Compound & Space group & System & Functional & Remark & Surface energy σ [J/m^2] \\
\hline
U2SbN2 & I4/mmm & (101) surface, 7.3 Å film & r2SCAN & doubtful: it includes the strain energy of another functional's geometry & 1.24 \\
(11$\bar{2}$0) ZnRh$_{2}$Ba surface & R3m & slab thickness = 4.4 Å & PET-OMat-S (machine-learned potential) & - & 0.99 \\
(11$\bar{2}$0) Al$_{4}$P$_{2}$AsSb surface & P3m1 & slab thickness = 4.0 Å & MACE-MPA-0 (machine-learned potential) & - & 0.52 \\
(100) TiIn$_{2}$O$_{3}$ surface & Pnma & slab thickness = 17.9 Å & r2SCAN & - & 0.31 \\